Compound, Space group, Case, Functional, Remark, Result
Na2AgIn3S6, C2/m, "(010) surface, 5.7 Å film", PBEsol, -, average nearest-neighbor distance ⟨d_NN⟩ 2.555 Å; slab thickness between the outermost nuclei 4.045 Å; closest atom–atom distance 2.417 Å
Ni6AuCu2Sn3, P-3m1, "(10-10) surface, 3.6 Å film", PBEsol, -, average nearest-neighbor distance ⟨d_NN⟩ 2.417 Å; slab thickness between the outermost nuclei 2.798 Å; closest atom–atom distance 2.295 Å
sodium cadmium antimonide NaCdSb, "Pnma, #62", "(010) surface plane, 4.7 Å slab", r2SCAN, -, average nearest-neighbor distance ⟨d_NN⟩ 2.895 Å; slab thickness between the outermost nuclei 2.446 Å; closest atom–atom distance 2.811 Å
(11-20)-oriented hcp thallium metal surface, -, 10.3 Å slab, PBEsol, -, average nearest-neighbor distance ⟨d_NN⟩ 3.288 Å; slab thickness between the outermost nuclei 8.087 Å; closest atom–atom distance 3.279 Å
potassium nickel selenide KNi2Se2, "I4/mmm, #139", "(101) surface plane, 3.7 Å slab", r2SCAN, -, average nearest-neighbor distance ⟨d_NN⟩ 2.464 Å; slab thickness between the outermost nuclei 2.682 Å; closest atom–atom distance 2.238 Å
strontium hafnium titanium oxide Sr2HfTiO6, "I4/m, #87", "(100) surface plane, 8.4 Å slab", PBEsol, -, average nearest-neighbor distance ⟨d_NN⟩ 2.042 Å; slab thickness between the outermost nuclei 7.633 Å; closest atom–atom distance 1.762 Å
strontium tin phosphide SrSnP, "P4/nmm, #129", "(100) surface plane, 10.8 Å slab", PBEsol, -, average nearest-neighbor distance ⟨d_NN⟩ 2.632 Å; slab thickness between the outermost nuclei 8.604 Å; closest atom–atom distance 2.412 Å
sodium indium sulfide NaInS2, "R-3m, #166", "(11-20) surface plane, 3.8 Å slab", PBEsol, -, average nearest-neighbor distance ⟨d_NN⟩ 2.545 Å; slab thickness between the outermost nuclei 2.280 Å; closest atom–atom distance 2.471 Å
ZrSe2 (zirconium diselenide), "P21/c, #14", "(100) surface plane, 12.8 Å slab", PBEsol, -, average nearest-neighbor distance ⟨d_NN⟩ 2.595 Å; slab thickness between the outermost nuclei 11.21 Å; closest atom–atom distance 2.508 Å
(110)-oriented ordered W0.5Mo0.5Si2 surface, "P4/mmm, #123", 4.5 Å slab, LDA, -, average nearest-neighbor distance ⟨d_NN⟩ 2.503 Å; slab thickness between the outermost nuclei 2.592 Å; closest atom–atom distance 2.486 Å
titanium nickel silicide TiNiSi2, "Pmmn, #59", "(100) surface plane, 3.8 Å slab", PBEsol, -, average nearest-neighbor distance ⟨d_NN⟩ 2.330 Å; slab thickness between the outermost nuclei 2.327 Å; closest atom–atom distance 2.247 Å
IrAsI, "P3m1, #156", "2D slab, 1-layer", PBE+D3(BJ), -, average nearest-neighbor distance ⟨d_NN⟩ 2.567 Å; geometric thickness (center to center of the outermost atoms) 2.883 Å; a 3.783 Å
(11-20)-oriented ordered Sc0.5Al0.5N surface, "P3m1, #156", 5.0 Å slab, PBEsol, -, average nearest-neighbor distance ⟨d_NN⟩ 1.890 Å; slab thickness between the outermost nuclei 3.470 Å; closest atom–atom distance 1.817 Å
titanium nickel germanide TiNiGe2, "Pmn21, #31", "(100) surface plane, 5.8 Å slab", PBEsol, -, average nearest-neighbor distance ⟨d_NN⟩ 2.477 Å; slab thickness between the outermost nuclei 4.315 Å; closest atom–atom distance 2.346 Å
(001)-oriented silicon-II surface, -, 10.5 Å slab, PBEsol, -, average nearest-neighbor distance ⟨d_NN⟩ 2.433 Å; slab thickness between the outermost nuclei 9.265 Å; closest atom–atom distance 2.422 Å
Pt (platinum), "Fm-3m, #225", "(001) surface plane, 11.8 Å slab", PBEsol, -, average nearest-neighbor distance ⟨d_NN⟩ 2.742 Å; slab thickness between the outermost nuclei 9.662 Å; closest atom–atom distance 2.732 Å
(110)-oriented intermetallic ZnPb surface, "Pm-3m, #221", 15.5 Å slab, PBE, -, average nearest-neighbor distance ⟨d_NN⟩ 3.118 Å; slab thickness between the outermost nuclei 12.98 Å; closest atom–atom distance 3.053 Å
(001)-oriented rock-salt lead sulphide surface, -, 9.0 Å slab, r2SCAN, -, average nearest-neighbor distance ⟨d_NN⟩ 2.879 Å; slab thickness between the outermost nuclei 5.776 Å; closest atom–atom distance 2.869 Å
SiO2 (silicon dioxide), "R32, #155", "(10-10) surface plane, 4.6 Å slab", PBE, -, average nearest-neighbor distance ⟨d_NN⟩ 1.617 Å; slab thickness between the outermost nuclei 2.333 Å; closest atom–atom distance 1.537 Å
(001)-oriented rutile titania surface, -, 4.5 Å slab, PBE, -, average nearest-neighbor distance ⟨d_NN⟩ 1.880 Å; slab thickness between the outermost nuclei 2.884 Å; closest atom–atom distance 1.862 Å
indium gallium aluminum antimonide InGaAlSb3, "P3m1, #156", "(11-20) surface plane, 4.5 Å slab", PBE, -, average nearest-neighbor distance ⟨d_NN⟩ 2.681 Å; slab thickness between the outermost nuclei 3.123 Å; closest atom–atom distance 2.645 Å
NiSi2, Fm-3m, "(110) surface, 9.6 Å film", PBE, -, average nearest-neighbor distance ⟨d_NN⟩ 2.323 Å; slab thickness between the outermost nuclei 7.775 Å; closest atom–atom distance 2.283 Å
(001)-oriented intermetallic NiFe surface, "Pmma, #51", 8.6 Å slab, PBEsol, -, average nearest-neighbor distance ⟨d_NN⟩ 2.432 Å; slab thickness between the outermost nuclei 6.937 Å; closest atom–atom distance 2.413 Å
(010)-oriented MnP-type platinum monogermanide surface, "Pnma, #62", 7.4 Å slab, PBEsol, -, average nearest-neighbor distance ⟨d_NN⟩ 2.462 Å; slab thickness between the outermost nuclei 5.708 Å; closest atom–atom distance 2.434 Å
MgCdZnO3, P21/m, "(100) surface, 16.4 Å film", r2SCAN, -, average nearest-neighbor distance ⟨d_NN⟩ 2.103 Å; slab thickness between the outermost nuclei 15.55 Å; closest atom–atom distance 1.911 Å
(110)-oriented intermetallic Fe2CoCu surface, "Pmmm, #47", 8.3 Å slab, PBE, -, average nearest-neighbor distance ⟨d_NN⟩ 2.461 Å; slab thickness between the outermost nuclei 6.385 Å; closest atom–atom distance 2.435 Å
(001)-oriented intermetallic AlCu surface, "Pmmn, #59", 15.5 Å slab, PBE, -, average nearest-neighbor distance ⟨d_NN⟩ 2.567 Å; slab thickness between the outermost nuclei 14.18 Å; closest atom–atom distance 2.554 Å
(110)-oriented B2 RuTi surface, "Pm-3m, #221", 12.9 Å slab, PBEsol, -, average nearest-neighbor distance ⟨d_NN⟩ 2.591 Å; slab thickness between the outermost nuclei 10.82 Å; closest atom–atom distance 2.500 Å
Bi2O2S (bismuth oxysulfide), "I4/mmm, #139", "(101) surface plane, 3.7 Å slab", PBE, -, average nearest-neighbor distance ⟨d_NN⟩ 2.280 Å; slab thickness between the outermost nuclei 2.009 Å; closest atom–atom distance 2.132 Å
(11-20)-oriented ordered Ga0.6Al0.4As surface, "R3m, #160", 6.0 Å slab, PBEsol, -, average nearest-neighbor distance ⟨d_NN⟩ 2.443 Å; slab thickness between the outermost nuclei 4.488 Å; closest atom–atom distance 2.427 Å
TaAs (tantalum arsenide), "I41md, #109", "(100) surface plane, 3.4 Å slab", PBEsol, -, average nearest-neighbor distance ⟨d_NN⟩ 2.515 Å; slab thickness between the outermost nuclei 4.933 Å; closest atom–atom distance 2.474 Å
ferroselite (iron diselenide), -, "(100) surface plane, 9.4 Å slab", LDA, doubtful, average nearest-neighbor distance ⟨d_NN⟩ 2.244 Å; slab thickness between the outermost nuclei 9.154 Å; closest atom–atom distance 2.189 Å